DFT results

CuSi2 (Fm-3m) / SCAN / atomic volume 14.7 Å³ per atom